Calculated properties

| compound | method | remark | result |
|---|---|---|---|
| the reaction TaF5* + AlCl3* → AlCl3F* + TaF4* on Al-terminated Al3Ta(110) | rev-vdW-DF2 | - | Ta-F bond length in the transition state (breaking bond) 2.83 Å; F···Al distance in the TS geometry (bond making) 2.62 Å; transition-state imaginary-mode wavenumber with immobile slab atoms, sign dropped 119 1/cm; net Bader charge of the adsorbate at the transition state -3.32 e; ZPVE correction to the forward barrier height -0.02 eV |
| the reaction Ta(NH3)F3* → Ta(NH3)F2* + F* on N-terminated ε-TaN(10-11) | rev-vdW-DF2 | the barrier may be too low, as DFT didn't follow the whole path | Ta-F bond length in the transition state (breaking bond) 2.72 Å; transition-state imaginary-mode wavenumber with immobile slab atoms, sign dropped 54 1/cm; net Bader charge of the adsorbate at the transition state -0.36 e; ZPVE correction to the forward barrier height -0.03 eV |